SbInSeTe2, sheet; PBEsol; length of lattice vector a: 4.147 Å; mean nearest-neighbour distance: 2.907 Å; thickness t measured between outermost atomic centres: 6.754 Å
CuLaC2O6 [R-3]; PBEsol; computed minimum direct band gap: 1.146 eV